Within HSE06 on r2SCAN geometries, a Ga atom (bonded to 4 O; 2.70 Å from the defect) at interstitial H (charge -1; as H on metal; nearest metals In at 1.7 Å, Zn at 2.5 Å, Ga at 2.7 Å, Ga at 2.7 Å and Ga at 3.6 Å) in a-InGaZnO4 model prepared by cooling at 3 K/ps (remark: such values missed their lab check; a learned potential made the glass; usually not the lowest form at this charge; includes a lasting rearrangement of the glass) is found to have a ⁷¹Ga quadrupolar coupling constant C_Q of 36.6 MHz.